Computed values

1. BiSbTe3 (P2/m), Ru on Bi's site, an ordered alloy: DFT-HSE06 distance from the Ru atom to its nearest neighbour, Te (charge 0) 2.67 Å, displacement of the Ru atom from the lattice site (charge 0) 0.28 Å, distance from the Ru atom to its nearest neighbour, Te (charge -1) 2.66 Å, displacement of the Ru atom from the lattice site (charge -1) 0.31 Å